First-principles data

Compound  Symmetry  System  Theory  Remark  Result
Al₃Pt₂  P3̄m1  isolated [101̄0] nanowire with a diameter of 0.44 nm, made, 7 atoms per unit cell, composition Al₄Pt₃  RPBE on rescaled r²SCAN geometries  partly reconstructed from the ideal cut  calculated E_g 0.20 eV
reaction AlCl* → Al* + Cl* on Al/Rh-terminated RhAl(110) precovered with 5.9 Cl per nm²  -  in-plane cell area 1.01 nm²  optB88-vdW//rev-vdW-DF2  this method puts whole depositions too far uphill; an adsorbed state may be short-lived  energy of reaction with all species adsorbed separately 1.30 eV
hydroxyl-covered monoclinic HfO₂(1̄11) with OH densities of 2.3 nm⁻² (terminal) and 2.3 nm⁻² (bridging)  -  C atom (bonded to 3 H and C; one of 8 alike) of intact adsorbed Ti(OiPr)4, surface coverage 0.57 nm⁻²  HSE06 ΔSCF on r²SCAN+rVV10 geometries  not checked against measurements  core-level C 1s binding-energy shift (relative to C bonded to 3 H and C in gaseous Ti(OiPr)4) -0.46 eV
Ru2Al3  I4/mmm  interstitial S, under 1 bar of S2, if no compound forms  DFT (r2SCAN)  not checked against measurements  log₁₀ c_eq (dissolved S atoms per host atom, T = 100 °C) -28.6; log₁₀ c_eq (dissolved S atoms per host atom, T = 400 °C) -18.4; log₁₀ c_eq (dissolved S atoms per host atom, T = 800 °C) -13.6
interstitial N in the subsurface of Co/Si-terminated CoSi(100)  -  4 N adatoms per cell (5.1 nm⁻²), the most weakly bound one moved to its preferred subsurface site no deeper than 2.15 Å while the rest remain adsorbed  rev-vdW-DF2  magnetic, but relaxed without spin  maximum displacement of a substrate atom due to all N atoms in the supercell 0.94 Å; host-lattice strain energy per cell due to all N atoms 2.65 eV
solid Pb(C9H10NS2)2 (C9H10NS2 has SMILES CN(Cc1ccccc1)C(=S)[S-])  -  molecular crystal, space group P2/c, Z = 2 in the primitive cell  rev-vdW-DF2  -  lowest optical phonon frequency at Γ 19 cm^-1
gas-phase dissociation LaH(iPr)2 → LaH(iPr) + iPr  -  -  r²SCAN-D4//ωB97X-D3(BJ)  not checked against measurements  bond strength (BDE, 0 K) 2.30 eV
threefold-coordinated Ge defect (bonded to three Ge) to which F is added, near the interface of GeO₂ on (001)-oriented Ge  -  1.4 Å deep in Ge, measured from interface 2  hybrid DFT (HSE06)  one site in one model; the site was built around H, so may be tight; a lower structure may be missing; not checked against measurements  energy required to remove the F atom to a free neutral atom at fixed defect charge 0 4.11 eV; energy required to remove F as a free atom with E_F at the top of the Ge valence band 4.11 eV; binding energy relative to an isolated F atom with the Fermi level at Ge midgap (positive = bound) 3.90 eV; E_b vs. free F atom (E_F = E_C of Ge, positive if bound) 3.57 eV
AgGaP₂S₆ monolayer, CuInP₂S₆ structure type  -  optimized after seeding polar displacements  DFT (LDA)  not checked against measurements; it has no polar well  valence band edge E_v relative to the vacuum above the top surface -5.849 eV; conduction band edge E_c relative to the vacuum level on the upper side -4.474 eV
reaction Ni(Me-amd)* → Ni* + Me-amd* on Si-terminated NiSi2(111) precovered with 15.6 Ni per nm²  -  1.15 nm² cell, Me-amd: N,N'-dimethylacetamidinate  harmonic transition-state theory on rev-vdW-DF2  this method missed its lab check on clean surfaces' barriers; the saddle has no imaginary mode on a rigid slab  log10 of the forward rate coefficient in s⁻¹ at 200 °C 7.1; log10 of the forward rate coefficient in s⁻¹ at 300 °C 8.0; log10 of the forward rate coefficient in s⁻¹ at 400 °C 8.6; log₁₀(k_−1/s⁻¹), reverse step, per site with θ = 1 for each reacting adsorbate, T = 300 °C 9.7
alpha-quartz GeO2  P3121  Al on Ge's site next to Si on Ge's site, charge +1, spin 1, about C1 symmetry, nucleus: Ge with 4 O at 1.71 to 1.86 Å, 1.86 Å from the atom with the most spin  hybrid DFT (HSE06)  -  ⁷³Ge quadrupolar coupling constant -57.9 MHz; EFG asymmetry parameter η 0.18; net spin within the atom's Voronoi cell -0.011 electrons; s contribution to the site's PAW-sphere spin magnetisation -0.004 electrons; N_p↑ − N_p↓ in the atom's PAW sphere -0.012 electrons
interstitial H in amorphous Sn-Zn oxide (Sn:Zn = 1:1)  -  155-atom sample no. 1  HSE06 (relaxed in HSE06) + transition-state theory with r²SCAN prefactors  a learned potential made the glass; the activation energy is too high, to judge by measurements on In-Ga-Zn oxides  effective activation energy of defect diffusion, charge state +1, 100 to 400 °C 1.41 eV; log10 of the pre-exponential factor of the diffusion coefficient in cm²/s, q = +1, from 100 to 400 °C -0.7
SiCl on Mo₃Si(110) with Si termination and an O precoverage of 11.8 per nm²  -  in-plane cell area 1.35 nm²  RPBE//rev-vdW-DF2  the same calculation in rev-vdW-DF2 missed its lab check on clean surfaces; the surface itself rearranges; the layer rearranges into a higher form than its reference, and a lower one may exist; an adsorbed state may be short-lived; the layer has a lower arrangement that the search missed; the clean surface was searched harder than the layer  weakening of adsorption relative to the clean surface (positive if weaker) 0.99 eV
the aqueous cleavage of the Al-N bond of AlCl2(H2O)-NHAl(OH)2(H2O) (a cluster model of AlN) by acid hydrolysis with H3O⁺  -  3 further explicit waters, etchant at 1 mol/L, hydrolysis  r²SCAN-D4/SMD//B3LYP-D4  this method missed its lab check; the change with temperature is unreliable; the metal has fewer neighbors than in many solids, so may react far more easily than its film; the metal may hold too few waters; ωB97M-V's barriers on metals are below measured ones; forms with a further bridge, which can be much lower, were left out  log10(k_Eyring/s⁻¹) per bond at 80 °C with 1 mol/L etchant 6.3; log10(k_Eyring/s⁻¹) per bond at 160 °C with 1 mol/L etchant 6.8
wolfram  Im3̄m  atomic Cl_ads on the (110) face, step-site Cl bonded to 2 edge plus 1 terrace W neighbors, non-reconstructed (5 4 1̄) slab, steps ∥ [11̄1], 11.6 Å terraces, 8.2 Å of step per adsorbate  DFT (PBEsol)  not checked against measurements; on a coarse k-mesh; may be a saddle  E − E(most stable step site) 0.39 eV
a parallel bilayer of GaSe-type InS midway between AbbA BccB and AbbA CaaC stacking  -  sites lettered from the bottom, anions in capitals  r²SCAN+rVV10  not checked against measurements  total energy minus that of the AbbA BccB stacking sequence 19.38 meV per unit cell; van der Waals gap (distance between facing atomic planes) 3.154 Å